clean Ir(111) surface, surface Ir atom (bonded to 9 Ir, and to W of the adsorbate; 0.3 Å above the adsorbate-free surface's top heavy atom) beside the adsorbed product of the step WF6 → WF5* + F*, surface coverage 0.98 nm⁻² by RPBE ΔSCF on r2SCAN+rVV10 geometries (remark: its lab check passed, but had no case like this; the product may have lower forms) → binding energy of the Ir 4f7/2 photoemission line (zero at the Fermi level, calibrated using one measured line) 60.63 eV, Ir 4f7/2 binding energy shift relative to the substrate peak -0.17 eV